Computed values

| Crystal | Symmetry | Theory | Remark | Result |
|---|---|---|---|---|
| Li<sub>4</sub>ScSbO<sub>6</sub> | C2 | r²SCAN | - | calculated band gap E<sub>g</sub> 4.49 eV |
| Sr<sub>3</sub>Au<sub>8</sub> | Immm | r²SCAN | - | 5d-projected electron count per Au site in the occupied bands 9.8; mean energy of the filled gold 5d states measured from the Fermi level -4.31 eV |
| CeNiSn | P6<sub>3</sub>/mmc | r²SCAN | - | E<sub>form</sub> -0.57 eV/atom |
| Mo2Fe3Co | P63/mmc | r²SCAN | - | calculated band gap E<sub>g</sub> 0.00 eV |
| C<sub>15</sub>H<sub>9</sub>F<sub>5</sub>N<sub>2</sub>O<sub>2</sub> | P-1 | r2SCAN+rVV10 | - | m<sub>e</sub>* 9.50 mₑ |
| Sc<sub>4</sub>PdInAl<sub>2</sub> | R-3m | r²SCAN | - | E<sub>form</sub> -0.56 eV/atom |
| K<sub>2</sub>SnF<sub>8</sub> | C2/m | r²SCAN | - | E<sub>form</sub> -2.43 eV/atom |
| Cu<sub>6</sub>TiVSe<sub>8</sub> | P-4m2 | r²SCAN | - | 3d-projected electron count per Cu site in the occupied bands 9.7; mean energy of the filled copper 3d states measured from the Fermi level -2.19 eV; 3d-projected electron count per Ti site in the occupied bands 2.9; mean energy of the filled titanium 3d states measured from the Fermi level -2.02 eV; 3d-projected electron count per V site in the occupied bands 3.9; mean energy of the filled vanadium 3d states measured from the Fermi level -2.34 eV |
| LuOBr | P4/nmm | r2SCAN+rVV10 | - | elastic modulus c<sub>11</sub> 163 GPa; elastic modulus c<sub>12</sub> 41.3 GPa; elastic modulus c<sub>13</sub> 17.4 GPa; elastic modulus c<sub>33</sub> 31.9 GPa; elastic modulus c<sub>44</sub> 15.9 GPa; elastic modulus c<sub>66</sub> 56.3 GPa |
| SrZn<sub>2</sub>SnGe | I4mm | r²SCAN | - | N(E<sub>F</sub>) 0.21 per eV per atom |
| VRh2Ir | Ama2 | r²SCAN | - | G-modulus 159 GPa; E 407 GPa; lateral contraction ratio ν 0.28; calculated density 13.8 g cm⁻³; modulus of hydrostatic compression 302 GPa; universal elastic anisotropy index 0.17 |
| Co<sub>3</sub>Al<sub>9</sub>Si | P6<sub>3</sub>/mmc | r²SCAN | - | 3d-projected electron count per Co site in the occupied bands 8.1; mean energy of the filled cobalt 3d states measured from the Fermi level -2.30 eV; 3p-projected electron count per Al site in the occupied bands 2.2; mean energy of the filled aluminum 3p states measured from the Fermi level -4.78 eV; 3p-projected electron count per Si site in the occupied bands 2.9; mean energy of the filled silicon 3p states measured from the Fermi level -5.23 eV |
| K<sub>3</sub>Mn<sub>2</sub>Cl<sub>2</sub>F<sub>5</sub> | I4/mmm | r2SCAN+U | - | Neel temperature 46 K; mean-field ordering temperature 91 K; Weiss temperature θ<sub>W</sub> -97 K; magnon bandwidth 9.4 meV; spin-wave velocity v<sub>sw</sub> (maximum) 3.7 km s⁻¹ |
| La3Pt2Au4 | C2/m | r²SCAN | - | Im ε<sub>inter</sub> at ħω = 0.5 eV 64; Im ε<sub>inter</sub> at ħω = 0.75 eV 39; Im ε<sub>inter</sub> at ħω = 1 eV 27; Im ε<sub>inter</sub> at ħω = 1.25 eV 19; Im ε<sub>inter</sub> at ħω = 1.5 eV 16; Im ε<sub>inter</sub> at ħω = 2 eV 9.8 |
| Sr<sub>3</sub>Mg<sub>3</sub>Ga<sub>8</sub> | Immm | r²SCAN | metallic, and in good metals electrons carry most of the heat | Pugh's ratio B/G 1.33; longitudinal speed of sound 4.56 km s⁻¹; shear sound velocity 2.79 km s⁻¹; average sound velocity 3.08 km s⁻¹; θ<sub>Debye</sub> 327 K; κ<sub>L</sub>,min 0.72 W/(m·K) |
| PbSe<sub>3</sub> | P2<sub>1</sub>/m | r2SCAN+rVV10 | - | energy above hull (E<sub>hull</sub>) 93 meV/atom; atomization energy per atom 3.04 eV/atom; calculated density 6.25 g cm⁻³; ΔE<sub>f</sub> with SOC -0.198 eV/atom |
| Ca<sub>2</sub>LaGaN | P4/mmm | r²SCAN | - | free-carrier plasma frequency 2.09 eV; root-mean-square Fermi velocity 2.43 ×10⁵ m/s; ρ<sub>0</sub> × λ 30.8 ×10⁻¹⁶ Ω m²; smallest intraband plasma frequency 1.99 eV; largest principal plasma frequency 2.26 eV; figure of merit ρλ along the optimal transport axis 23.0 ×10⁻¹⁶ Ω m² |
| IrZn3 | I4/mmm | r²SCAN | - | E<sub>form</sub> -0.27 eV/atom |
| CaLaNi<sub>2</sub> | R3m | r2SCAN+rVV10 | - | N(E<sub>F</sub>) 0.70 per eV per atom |
| BaSrGa | I4mm | r2SCAN+rVV10 | - | average Bader volume per Ba atom 39.1 Å3; average Bader volume per Sr atom 30.7 Å3; average Bader volume per Ga atom 48.8 Å3 |
| Rb<sub>2</sub>CaI<sub>2</sub>Br<sub>2</sub> | I4/mmm | HSE06 | - | calculated band gap E<sub>g</sub> 4.98 eV |
| La<sub>7</sub>Rh<sub>4</sub>Pd | Cm | r²SCAN | - | mean atomic volume 28.2 Å3/atom |
| Sr<sub>2</sub>CuAu<sub>3</sub>Al<sub>4</sub> | P-4m2 | r²SCAN | - | width of the energy range where the principal components of Re ε differ in sign 0.00 eV; average interband ε₂ between 800 and 2500 nm 41 |
| CaV<sub>5</sub>O<sub>7</sub> | P2<sub>1</sub>/m | r2SCAN+U | - | m<sub>e</sub>* 3.00 mₑ |